Crystal; Case; Functional; Remark; Result
hydroxylated α-quartz SiO2(10-10) with 7.6 vicinal silanols nm⁻²; etch step (*O)3Si(OH) + HF(g) + NH3(g) → (*O)2SiF(OH) + *OH + NH3(g) (HF breaking the Si-O back bond, with NH3 as the proton's relay), 1.31 nm² cell; RPBE//r²SCAN+rVV10; "r2SCAN+rVV10 missed its lab check on barriers; a higher saddle may lie on the way; a proton is already shared or passed in the adsorbed state"; reaction barrier measured from the adsorbed initial state 2.28 eV
Si(100)-(2×1), with one H on each dimer atom; etch step (*Si)2(*SiH)Si• + NF3(g) → (*Si)2(*SiH)SiF + NF2(g) (the dangling bond taking F from NF3), 1.18 nm² cell; rev-vdW-DF2//r²SCAN+rVV10; "r2SCAN+rVV10 missed its lab check on barriers; semilocal DFT tends to lower or remove radicals' barriers"; "reaction barrier measured from the adsorbed initial state 0.02 eV; transition-state energy relative to the separated reactants -0.12 eV; E_a,rev (from adsorbed products) 3.04 eV; overall reaction barrier, taken as the greatest climb from any state to a later one on the energy profile including desorption 0.13 eV"